First-principles data

PtZnAl4 (100) (space group I422), 6.1 Å thick film
functional: DFT (LDA)
work function φ: 4.51 eV

Rh3Si2, (0001) film, about 10 Å thick
functional: rSCAN
work function φ: 4.65 eV

B2 TiRu (space group Pm-3m), (110) surface, 8.7 Å film
functional: DFT-r2SCAN
work function φ: 4.66 eV

PbCrO4 (010) (space group Cmmm), 6.7 Å thick film
functional: DFT-PBEsol
work function φ: 5.94 eV

CrSn2, thin film exposing the (0001) face, ca. 10 Å thick, outermost chromium exchanged for molybdenum
functional: DFT-PBEsol
work function φ: 4.32 eV

Si2CGe (space group P3m1), (11-20) surface, 8.7 Å film
functional: DFT-PBE
work function φ: 4.45 eV

PtPdSi2 (010) (space group Pmc2_1), 12.2 Å thick film
functional: DFT-PBE
work function φ: 4.76 eV

TiGeSi (110) (space group F222), 4.3 Å thick film
functional: RPBE
remark: doubtful
work function φ: 3.80 eV

CoCu (11-20) (space group P-6m2), 8.6 Å thick film
functional: DFT-PBEsol
work function φ: 4.55 eV

PtCrSb2, thin film exposing the (10-10) face, ca. 7 Å thick, outermost antimony exchanged for phosphorus
functional: DFT (LDA)
work function φ: 5.04 eV

Mn3Pd2Au (space group Cmmm), (010) surface, 12.0 Å film
functional: DFT-PBE
work function φ: 4.08 eV

BaSi (001) (space group Cmcm), 4.1 Å thick film
functional: rSCAN
work function φ: 2.25 eV

Hf2Ti7 (space group Amm2), (010) surface, 20.4 Å film
functional: DFT-PBE
work function φ: 4.33 eV

LaTe3, selenium incorporated on the tellurium sublattice (4-fold site) in a sheet, sublattice concentration 1/24
functional: DFT-PBEsol
remark: doubtful
work function φ: 5.45 eV

NaTl-type LiZn (space group Fd-3m), (111) surface, 3.5 Å film
functional: DFT-PBEsol
work function φ: 2.94 eV

CuTe (space group Fm-3m), (110) surface, 3.8 Å film
functional: DFT (LDA)
work function φ: 5.24 eV

RuCo2, thin film exposing the (100) face, film thickness ca. 9 Å, Miller–Bravais indices {10-12} in the hexagonal parent, Ir substitution at the outermost Co positions
functional: DFT (LDA)
work function φ: 5.17 eV

D022 TaPd3 (space group I4/mmm), (100) surface, 3.9 Å film
functional: r2SCAN+rVV10
work function φ: 4.98 eV

Sc2VN3 (10-10) (space group P-3m1), 7.9 Å thick film
functional: DFT (LDA)
work function φ: 3.16 eV

VPt3 (111) (space group Pm-3m), 9.1 Å thick film
functional: DFT-r2SCAN
remark: doubtful
work function φ: 5.11 eV

TiSi (100) (space group Cmmm), 3.7 Å thick film
functional: DFT-PBE
work function φ: 3.72 eV

TaSTe (space group R3m), sheet, 3 layers
functional: revPBE
remark: doubtful
work function φ: 4.69 eV

Li2VO2F, thin film exposing the (100) face, ca. 9 Å thick, in the ordered crystal's own setting, outermost V sites occupied by Ni
functional: DFT (LDA)
work function φ: 4.14 eV

FeB (space group I41/amd), (110) surface, 4.1 Å film
functional: DFT-r2SCAN
remark: doubtful
work function φ: 5.16 eV
expt.: FeB (Pnma): work function 3.6 eV